| formula | space group | case | functional | remark | lowest resonant phonon-scattering frequency (sharp or broad, from the scattering phase shifts) [THz] |
|---|---|---|---|---|---|
| α-Al$_{2}$O$_{3}$ | - | tantalum dopant on an aluminum site, charge +2 | HSE06 (partly with r2SCAN force constants) + T-matrix | not checked against measurements; the defect's scattering is probably a little low; a charged defect's resonance can depend on the cell's size | 3.5 |
| 4H-SiC | P63mc | Mn on Si's site, 4H polytype, quasi-cubic (k) Si site, charge -2, 5 unpaired electrons | HSE06 (partly with r2SCAN force constants) + T-matrix | not checked against measurements; the defect's scattering is probably a little low; a charged defect's resonance can depend on the cell's size; leaves out scattering by the defect's spin or reorientation | 5.6 |
| ZnInGaO4 | R3m | Be on In's site, ordered model, charge -1, Be relaxed off the site | HSE06 (partly with r2SCAN force constants) + T-matrix | not checked against measurements; the defect's scattering is probably a little low; a charged defect's resonance can depend on the cell's size; the real, disordered material conducts heat much less well | 4.1 |
| beta-Ga$_{2}$O$_{3}$ | C2/m | nickel dopant on a gallium site, octahedral Ga site, charge +1 | r2SCAN + T-matrix | not checked against measurements; the defect's scattering is probably a little low; a charged defect's resonance can depend on the cell's size; the change in the bonds probably reaches beyond the atoms calculated | 5.2 |
| aluminum nitride (AlN) | - | gold interstitial, charge +1 | HSE06 (partly with r2SCAN force constants) + T-matrix | not checked against measurements; the defect's scattering is probably a little low; a charged defect's resonance can depend on the cell's size; rough, as an atom is too loosely held to be harmonic | 0.76 |
| zinc-blende BP | - | chlorine interstitial, charge +1 | HSE06 (partly with r2SCAN force constants) + T-matrix | not checked against measurements; from a small supercell, whose images affect the defect strongly | 2.9 |
| zinc-blende GaAs | F-43m | interstitial Zn, charge +2 | HSE06 (partly with r2SCAN force constants) + T-matrix | not checked against measurements; the defect's scattering is probably a little low; a charged defect's resonance can depend on the cell's size | 3.6 |
| diamond-cubic Ge | Fd-3m | interstitial Pt, neutral | PBEsol (partly with r2SCAN force constants) + T-matrix | not checked against measurements; from a small supercell, whose images affect the defect strongly; the host's gap nearly or wholly closes in this functional; rough, as an atom is too loosely held to be harmonic; sensitive to a small gap between the defect's levels | 0.87 |
| Si | - | zinc interstitial, neutral | r2SCAN + T-matrix | not checked against measurements | 2.8 |
| magnesium oxide (MgO) | - | boron interstitial, charge +3 | HSE06 (partly with r2SCAN force constants) + T-matrix | not checked against measurements; the defect's scattering is probably a little low; a charged defect's resonance can depend on the cell's size | 4.8 |
| monoclinic HfO$_{2}$ | P2$_{1}$/c | sulfur dopant on an oxygen site, threefold O site, neutral, S relaxed off the site | r2SCAN + T-matrix | not checked against measurements; the host's anharmonic force constants fit less well than usual | 5.6 |
| C | Fd-3m | Mg on C's site, neutral, 2 unpaired electrons | HSE06 (partly with r2SCAN force constants) + T-matrix | not checked against measurements; leaves out scattering by the defect's spin or reorientation; rough, as its spin state depends on the k-points; rough, as a distortion around the defect is nearly unstable | 3.8 |
| rutile GeO$_{2}$ | - | tungsten dopant on a germanium site, charge +1, 1 unpaired electron | PBEsol (partly with r2SCAN force constants) + T-matrix | not checked against measurements; the defect's scattering is probably a little low; a charged defect's resonance can depend on the cell's size; leaves out scattering by the defect's spin or reorientation | 3.6 |
| indium phosphide (InP) | - | nitrogen dopant on a phosphorus site, neutral | r2SCAN + T-matrix | not checked against measurements | 2.9 |